Calculated properties

La4Ti3O8S4 (C2); HSE06 hybrid DFT; net magnetization 0.00 Bohr magnetons per atom
Sr₂MgAg₂ (C2/c, monoclinic); r2SCAN meta-GGA; net magnetization 0.00 Bohr magnetons per atom
In₃GaO₆ (R3̄, rhombohedral); HSE06 hybrid DFT; net magnetization 0.00 Bohr magnetons per atom
YNi₃Si₂ (C2/m, monoclinic); r2SCAN meta-GGA (remark: the magnetic order is undecided); net magnetization 0.05 Bohr magnetons per atom
PrZrO₂N (P2₁/c, monoclinic); r2SCAN meta-GGA (remark: 4f moments left out); net magnetization 0.00 Bohr magnetons per atom
NaCaBi (P4/nmm); r2SCAN+rVV10; net magnetization 0.00 Bohr magnetons per atom
SrMgO₂ (P4/mmm, tetragonal); r2SCAN meta-GGA; net magnetization 0.00 Bohr magnetons per atom
Ti₂Ni₃Ir₃ (Pmmm, orthorhombic); r2SCAN meta-GGA; net magnetization 0.11 Bohr magnetons per atom